DFT results

optB88-vdW on rev-vdW-DF2 geometries predicts that an ordered monolayer of the thiol C6HF5S (R-SH → RS* + ½ H2, R = pentafluorophenyl) on bare Cu(111) surface (3.64 molecules per nm², 2 per cell) (remark: this kind of calculation missed its lab check; without the metal adatoms that real thiolates bind; such changes were mostly too negative; noisy by about 0.05 eV) has a change in work function on coating of 0.32 eV.
rev-vdW-DF2 gives an ordered monolayer of the amine C6H7N (R-NH2 → RNH2*, R = phenyl) on bare Mo(110) surface (4.09 molecules per nm², 2 per cell) (remark: this kind of calculation missed its lab check; such changes were mostly too negative) a change in work function on coating of -1.88 eV.
rev-vdW-DF2 gives an ordered monolayer of the carboxylic acid C13H10O2 (R-COOH → RCOO* + ½ H2, R = biphenyl-4-yl) on bare W(110) surface (4.04 molecules per nm², 2 per cell) (remark: this kind of calculation missed its lab check; such changes were mostly too negative) a change in work function on coating of -1.89 eV.
BEEF-vdW on rev-vdW-DF2 geometries predicts that an ordered monolayer of the alcohol C4H10O (R-OH → RO* + H*, R = butyl, H* on a surface anion) on pristine α-Al2O3(0001) (2.56 molecules per nm², 1 per cell) (remark: this kind of calculation missed its lab check; such changes were mostly too negative) has a change in work function on coating (the step in the vacuum level, with no band bending) of -0.47 eV.